Calculated properties

According to DFT (r2SCAN), Ca2RhSi (space group P-1) has a cell volume per atom of 23.4 Å3/atom.

At the r2SCAN+rVV10 level, NbSe (space group P2_1/m) (NSP calculation) shows a cell volume per atom of 21.1 Å3/atom.